Rb3Ag3P2 [R-3m], temperature: 600, doping: 19 by a constant relaxation time in r²SCAN with spin-orbit coupling → Seebeck coefficient at 600 K and an electron concentration of 10¹⁹ cm⁻³ in the constant relaxation time approximation -336 uV/K, CRTA Seebeck coefficient α at n_h = 10¹⁹ cm⁻³ and T = 600 K 538 uV/K
Al1 Pa1 Pt2 [#225] by r²SCAN → V/N 18.9 A^3/atom
ordered PdSe0.5S0.5 [#115] by r²SCAN → formation energy -0.40 eV/atom
Al6 Fe1 Ir5 [#65], wavelength: 633, thickness: 10 by r²SCAN → lowest plasma energy ħω_p over all polarisations 4.93 eV, ratio of the second-largest to the largest principal plasma energy 0.99, reflectance (633 nm) 45 %, plasmonic quality factor −ε_1/ε_2 at 633 nm 0.00, color coordinate L* 71, color coordinate a* 1
NaSr3 [Pm-3m], (221) surface by r²SCAN → specific surface energy 0.37 J m⁻²
Hf2Zn [I4/mmm] by r²SCAN+rVV10 → V/N 19.3 A^3/atom
Bi1 O4 Ta1 [#52], temperature: 600, bands: hse06, carriers: electrons, doping: 19 by r²SCAN's bands fitted to HSE06's (with spin-orbit coupling) → band gap used in the calculation (HSE06 with spin-orbit coupling) 4.25 eV
Cs1 Nd3 Se4 [#194] by r²SCAN+rVV10 → B_0 53 GPa
KZn4P3 [R-3m] by HSE → calculated band gap 1.16 eV
ordered In0.75Al0.25N [#8] by the Bethe-Salpeter equation for an X-ray absorption spectrum (on r²SCAN's bands) (remark: at one of N's 4 sites) → Bethe–Salpeter N 1s photoabsorption cross section at the lowest-energy peak 1.67 Mb
Ba2 Cu3 Gd1 O6 [#123] by r²SCAN+U → theoretical density 6.70 g/cm^3, decomposition energy (negative if stable) -14 meV atom⁻¹
GdRh4B4 [P42/nmc] by r²SCAN → V/N 11.7 A^3/atom
Bi3 Fe3 O12 Sr1 Ti1 [#146] by r²SCAN+U → V/N 12.4 A^3/atom
MAX-phase V2GaC by phonons alone in r²SCAN, at 300 K → electronic mean free path ℓ at T = 300 K from r²SCAN, with any spin–orbit coupling correction included 5.8 nm, resistivity due to phonon scattering at 300 K, calculated with the r2SCAN functional and any correction for spin-orbit interaction 21.81 micro-ohm cm
TaBO4 [I41/amd] by PBE0 → calculated lowest direct bandgap 6.09 eV, theoretical density 8.04 g/cm^3, decomposition energy (negative if stable) -59 meV atom⁻¹ [expt.: density 7.86 g/cm³ (behierite)]
wurtz-stannite Ag2CdGeS4 by r²SCAN+rVV10, without spin-orbit coupling, over all directions → m_e* 0.18 m₀